First-principles data

Task: estimate the SevenNet-l3i5+D3(BJ) (machine-learned potential) result for K2CaI2Br2 (Cm).
Answer: formation energy from the elements -1.97 eV/atom

Task: estimate the PET-OMat-S (machine-learned potential) result for NbGe2 (I4/mmm) (remark: without LO-TO splitting).
Answer: ω_max(Γ) 198 cm-1

Task: estimate the HSEsol result for CaYCo2Ge2 (P-3m1) (remark: without LO-TO splitting).
Answer: ω_max(Γ) 250 cm-1

Q: What does DFT-PBEsol give for Zr2Zn (I4/mmm)?
A: The average DOS within approximately ±0.2 eV of the Fermi level is 1.094 states/eV per atom, the average Fermi velocity is 3.303 10⁵ m/s, the Drude plasma energy ħω_p averaged over directions is 4.490 eV, the Drude ħω_p (ab-plane component) is 4.733 eV, the intraband plasma frequency ωp (E ∥ c) is 3.960 eV and the (ρλ)_avg over directions is 9.468 10⁻¹⁶ Ω m².

Task: estimate the LDA+SOC result for MoCo3 (I4/mmm) (same cell size and shape as MoPt3).
Answer: average DOS within approximately ±0.2 eV of the Fermi level 1.500 states/eV per atom, maximum local spin moment 1.204 μB and largest absolute orbital contribution to an atom's magnetic moment 0.084 μB

Q: What does DFT-PBEsol give for Nb5Ag (P4/mmm)?
A: The B0 is 171 GPa.

Q: What does DFT-PBEsol give for Cu2CoIrS4 (Pm) (remark: doubtful)?
A: The harmonic average of the effective mass of holes over crystal directions is 1.083 m_0.

Task: estimate the PET-OMat-S (machine-learned potential) result for CdHg4Zn3Te8 (R3m).
Answer: lowest zone-center optical phonon frequency (negative if imaginary) 13.98 cm-1, orientation-averaged phonon thermal conductivity at 300 K 1.187 W/(m·K), in-plane (⊥ c) lattice thermal conductivity at 300 K 1.279 W/(m·K), c-axis component of the lattice thermal conductivity tensor at 300 K 1.002 W/(m·K) and mean κ_lat of the monoisotopic crystal at T = 300 K 1.194 W/(m·K)